Calculated properties

monoclinic rubidium lead cerium selenide (Rb3Pb2CeSe6) (C2/m, no. 12) was studied in r2SCAN+rVV10, where its plasma frequency equals 1.49 eV, its rms Fermi velocity equals 2.12 ×10⁵ m/s, its resistivity times mean free path equals 49.8 ×10⁻¹⁶ Ω m², its lowest plasma frequency equals 0.22 eV, its highest plasma frequency equals 1.83 eV and its resistivity times mean free path along best axis equals 32.9 ×10⁻¹⁶ Ω m².
Within r²SCAN, Zr2InS (R3m) is found to have a plasma frequency of 3.54 eV, a rms Fermi velocity of 4.24 ×10⁵ m/s, a resistivity times mean free path of 17.4 ×10⁻¹⁶ Ω m², a lowest plasma frequency of 2.15 eV, a highest plasma frequency of 4.06 eV and a resistivity times mean free path along best axis of 13.4 ×10⁻¹⁶ Ω m².